trigonal B1 Ga1 N1 P1 (P3m1, No. 156), at 8 GPa
functional: DFT-r2SCAN
a: 3.142 Å
lattice parameter c: 5.292 Å
ρ: 4.607 g/cm^3
mean nearest-neighbour distance: 1.759 Å
distance from nitrogen to the closest atom in its first coordination shell: 1.570 Å
d_max from N to its first coordination shell: 1.570 Å